DFT results

PBEsol+D3(BJ) run on GaAl4BAs6 in Cm finished: direction-averaged hole mass m_h (harmonic mean) = 0.203 m_e
vdW-DF3-opt1 run on Sc-Ir-Zn compound Sc₃Ir₂Zn in P4/mmm finished: V/N = 17 Å3/atom